Calculated properties

With r²SCAN+U, we obtain for orthorhombic RbPaVO4 [Imma] a Bader partial charge averaged over Rb sites of 0.83 e, a Bader partial charge averaged over Pa sites of 2.85 e, a Bader partial charge averaged over V sites of 1.52 e and a Bader partial charge averaged over O sites of -1.30 e.